Simulation summary

Ag2CuC3N3S3 (Cm)
functional: LAK
remark: doubtful: it includes the strain energy of another functional's geometry
mixing energy relative to CuCNS and AgCNS in the R3m structure: 2.526 meV atom⁻¹